DFT results

Compound, Space group, Theory, Remark, Mixing energy relative to Mg2SiO4 and Mg2SnO4 in the Fd-3m structure [meV per atom]
SnMg4SiO8, "F-43m, No. 216", HSE06, doubtful: it includes the strain energy of another functional's geometry, 31.13